Simulation summary

Q: What does DFT-r2SCAN give for the (132) surface of MgZn2Te3 in Imm2?
A: The surface energy is 0.33 J/m².

Task: estimate the DFT-r2SCAN result for the (14-50) facet of W6Mo in R-3, #148.
Answer: surface energy 3.48 J/m²

Q: What does r2SCAN+rVV10 give for the (210) facet of Rb2HgAsI6 in Fm-3m, #225?
A: The surface energy is 0.20 J/m².

Q: What does DFT-r2SCAN give for the (310) facet of Ti3ON3 in I-43m, #217?
A: The surface energy is 1.39 J/m².

Q: What does r2SCAN+rVV10 give for the (110) facet of defect chalcopyrite CdAl2Te4 in I-4, #82 (remark: may be polar)?
A: The surface energy is 0.60 J/m².

Task: estimate the r2SCAN+rVV10 result for the (100) facet of Sm2PbTe in I41/amd, #141.
Answer: surface energy 0.73 J/m²

Q: What does DFT-r2SCAN give for the (010) surface of V5Te8 in C2/m?
A: The surface energy is 0.50 J/m².

Q: What does DFT-r2SCAN give for the (221) facet of CaCu4P2 in P42/mnm, #136?
A: The surface energy is 1.04 J/m².

Q: What does DFT-r2SCAN give for the (021) facet of HfIrZn in Cmcm, #63?
A: The surface energy is 1.91 J/m².

Task: estimate the DFT-r2SCAN result for the (111) facet of Fe6BC in Pmc21, #26.
Answer: surface energy 2.42 J/m²

Task: estimate the DFT-r2SCAN result for the (01-15) facet of Li2Ca2Cu15 in R-3m, #166.
Answer: surface energy 1.38 J/m²

Task: estimate the DFT-r2SCAN result for the (11-21) facet of Nd3Ga3Al2SnO14 in P321, #150.
Answer: surface energy 1.25 J/m²